Task: estimate the ωB97X-D3(BJ) result for the gas-phase proton-transfer reaction In(CH3)2I + HI → In(CH3)I2 + CH4.
Answer: distance between the newly bonded In and I atoms in the first product 2.62 angstrom, Mayer bond order of the new In-I bond in the first product 1.06, Hirshfeld charge q(In) in the first product 0.49 e, H-C distance (new bond, second product) 1.10 angstrom and H–C Mayer bond order in the second product (new bond) 1.00